{"compound": "Ru(0001), with a quarter layer of O in hcp hollows (2×2)", "system": "surface Ru atom (bonded to 9 Ru, and to C of the adsorbate; 1.2 Å below the adsorbate-free surface's top heavy atom; one of 2 alike) beside reacted InMe3 (split into CH3In (on Ru) and 2 × CH3 (on Ru)), coverage 0.99 per nm²", "method": "RPBE ΔSCF on r2SCAN+rVV10 geometries", "remark": "its lab check passed, but had no case like this; other products may be lower", "EB(Ru 3d5/2) (EF = 0, calibrated to one experimental line) [eV]": 279.66, "EB(Ru 3d5/2) − EB(substrate Ru 3d5/2) [eV]": -0.34}